Simulation summary

compound & symmetry & functional & lightness in the CIE L*a*b* color space & a* value & b* & C* (CIELAB color) \\
\hline
LaNiSn2 & Cmcm & DFT-r2SCAN & 74 & 2 & 2 & 3 \\
CaMgIn & P-62m & DFT-r2SCAN & 84 & 2 & 2 & 3 \\
Ni2CoSe4 & Imma & DFT-r2SCAN & 78 & 0.00 & 3 & 3 \\
Ca2PdAl3 & R-3m & DFT-r2SCAN & 84 & -5 & 5 & 7 \\
LaMgSn & P63/mmc & DFT-r2SCAN & 75 & 3 & 3 & 4 \\
SrAu2ZnGe & Imm2 & DFT-r2SCAN & 84 & -4 & 2 & 4 \\
La2YMg5 & I4/mmm & DFT-r2SCAN & 83 & -4 & 3 & 5 \\
Ta5B2P & I4/mcm & DFT-r2SCAN & 77 & 1 & 4 & 4 \\
Sr5AgAu2 & I4/mcm & DFT-r2SCAN & 88 & -3 & 4 & 5 \\
V4Ru5Pd & P4/mmm & DFT-r2SCAN & 84 & 1 & -1 & 2 \\
hexagonal nickel monoantimonide & - & DFT-r2SCAN & 79 & -1 & 20 & 20 \\
LaRuIrSi2 & I-4m2 & DFT-r2SCAN & 72 & -3 & 4 & 5 \\
Ni2Cu5Zn5 & C2/m & DFT-r2SCAN & 86 & -2 & 9 & 9 \\
BaCaPtGa & Amm2 & DFT-r2SCAN & 76 & -2 & 3 & 4 \\
CaPdSi & Imm2 & DFT-r2SCAN & 77 & -1 & 9 & 9 \\
Sr2Mg3ZnGe4 & P-4m2 & DFT-r2SCAN & 70 & 1 & -11 & 12 \\
ordered Ba0.5Ca0.5Zn2 & Immm & DFT-r2SCAN & 87 & -4 & 11 & 11 \\
BaPdPtGe2 & I-4m2 & DFT-r2SCAN & 80 & 0.00 & 20 & 20 \\
TaIrB3 & Cmcm & DFT-r2SCAN & 77 & 6 & -3 & 7 \\
Ca5Mg3 & I4/mcm & DFT-r2SCAN & 93 & -2 & 6 & 7 \\
YMg2In & P4/mmm & DFT-r2SCAN & 78 & -1 & -2 & 2 \\
Sc8As3PS3 & R-3m & DFT-r2SCAN & 61 & 1 & -6 & 6 \\
Dy2Pd2Cd & P4/mbm & DFT-r2SCAN & 75 & 3 & 2 & 4 \\
MoIrZn2 & P4mm & DFT-r2SCAN & 79 & -1 & 0.00 & 1 \\